Calculated properties

Calculations on a zirconium dopant on a tantalum site (site 1 of 3) in Ta3Nb2C2N3 (P3m1, trigonal) (sublattice concentration 1/12) with r²SCAN+SOC yield a density of states within about 0.4 eV of the Fermi energy of 0.445 states/eV per atom. Calculations on a SnZrBr6(11-20) slab (R-3, rhombohedral) (17.1 Å thick layer) with HISS yield a calculated E_gap of 2.81 eV. With OFR2, we obtain for Ga5AlN5As (Cm, monoclinic) a density of states within about 0.4 eV of the Fermi energy of 0.041 states/eV per atom. With r²SCAN, we obtain for neutral hydrogen in an interstitial position in Zr7In (Fm-3m, cubic) (periodic cell with 32 atoms) a density of states within about 0.4 eV of the Fermi energy of 1.243 states/eV per atom. With PET-OMat-S (machine-learned potential), we obtain for the neutral aluminum vacancy (site 4 of 7) in Al7P4As3 (Cm, monoclinic) (42-atom simulation cell, with respect to the elemental phases) an E_form of 5.19 eV. Calculations on HPN2 (P2_12_12_1, orthorhombic) with HSE yield a calculated direct band gap of 6.309 eV. Calculations on an aluminum dopant on a germanium site (3-fold site) in LaPtGe2 (P2_1/m, monoclinic) (sublattice concentration 1/16) with PET-MAD-S 1.6 (machine-learned potential) yield an energy of substitution of -0.01 eV. With r²SCAN, we obtain for KTcCl6 (R-3m, rhombohedral) an average volume per atom of 25.9 Å³/atom. Calculations on the (110) surface of SrCaHgP2 (Cmc21) (12.3 Å film) with r²SCAN yield an ionization potential (IP) of 3.18 eV. Calculations on a MgTiO3(0 1 0) slab (P-1, triclinic) (9.7 Å thick layer) with r²SCAN+D3(BJ) yield an ionization potential (IP) of 7.56 eV. With GGA-PBEsol, we obtain for Zr4CoAg (P4/mmm, tetragonal) a bulk modulus of 121 GPa. Calculations on La3Y2LuO9 (P3m1) with r²SCAN yield an a of 6.113 Å and a lattice parameter c of 9.457 Å. With EAM (force field), we obtain for TaPt5 (Cmmm, orthorhombic) an average volume per atom of 15.5 Å³/atom. Calculations on Ga substituting for Hg (site 1 of 2) in CuHg2AlSe4 (I-4) (1 in 8) with r²SCAN yield an a of 5.927 Å, a lattice parameter c of 11.45 Å, an avg. dopant–NN distance (4 neighbors) of 2.495 Å and a relative change in volume per atom of -0.359 %. Calculations on Sc substituting for Mg in MgVI4 (R-3m) (1 in 4) with rVV10 yield an energy of substitution of 0.11 eV. With GGA-PBEsol, we obtain for a neutral Al-on-Sb antisite (next to 4 Ga) in Ga3AlAs2Sb2 (Pm) (32-atom cell, from the pure elements) an E_form of 1.47 eV. With r²SCAN, we obtain for a Zr5Fe4Co(1 1 0) slab (P4/mmm, tetragonal) (4.4 Å thick layer) a net magnetization of 0.48 μB per atom. With HSE, we obtain for the (100) surface of RhPdGa (I4mm) (11.6 Å film) a calculated E_gap of 0.00 eV. With r²SCAN+D3(BJ)-ATM+SOC, we obtain for a Cd3ZnSTe3(11-20) slab (R3m, rhombohedral) (8.8 Å thick layer) (remark: doubtful: it includes the strain energy of another functional's geometry) an E_surf of 0.34 J/m2. Calculations on Hf2PdNi3Al2 (P-4m2) with SG4 yield a density of states within about 0.4 eV of the Fermi energy of 0.638 states/eV per atom. Calculations on a Ba5Ca(0 1 0) slab (Amm2, orthorhombic) (4.3 Å thick layer) with LDA (remark: doubtful: the cells may differ in a second way, such as a distortion that only some of them made, so their differences needn't come from the stated change) yield an E_surf of 0.71 J/m2. Calculations on Mg3HgTe2Se2 (Cmm2) with PBE0 yield a ΔE_mix vs. P-43m Mg3HgTe4 and P-43m Mg3HgSe4 of 15.71 meV/atom. Calculations on the (100) surface of CaIrPtSi2 (P4/nmm) (4.1 Å film) with r²SCAN yield an E_surf of 1.53 J/m2. With SOGGA, we obtain for Cu2InGaTe4 (I-42m, tetragonal) a calculated energy of the lowest unoccupied state relative to the highest occupied state of 0.000 eV.